At the DFT-HSE06 level, an O-site vacancy adjacent to a Ge-site vacancy in rutile germania (charge -1, spin 1/2, about Cs symmetry, nucleus: Ge with 6 O at 1.74 to 1.96 Å, 1.91 Å from the atom with the most spin) (remark: the isotropic part lacks core polarization) shows an isotropic ⁷³Ge hyperfine constant of 10.3 MHz and a uniaxial part (A∥ − A_iso)/2 of the Ge-73 hyperfine tensor of 0.34 MHz. At the DD-PBE0 on HSE06 geometries level, the vacancy in germanium (at the measured lattice, charge -3, spin 1/2, about C1 symmetry, nucleus: Ge with 4 Ge at 2.45 to 2.49 Å, 4.31 Å from the atom with the most spin) (remark: probably depends on the cell's size; sensitive to the k-mesh; the isotropic part lacks core polarization) shows an isotropic ⁷³Ge hyperfine constant of -7.44 MHz and a uniaxial part (A∥ − A_iso)/2 of the Ge-73 hyperfine tensor of -1.99 MHz. At the PBEsol on HSE06 geometries level, interstitial Si in zinc-blende SiGe (an ordered alloy, charge +1, spin 1/2, about C1 symmetry, nucleus: Ge with 3 Si at 2.37 to 2.44 Å and 1 Ge at 2.49 Å, 3.5 Å from the atom with the most spin) (remark: this charge is never the stable one; sensitive to the k-mesh; the isotropic part lacks core polarization) shows an isotropic ⁷³Ge hyperfine constant of -13.3 MHz and a uniaxial part (A∥ − A_iso)/2 of the Ge-73 hyperfine tensor of -3.43 MHz.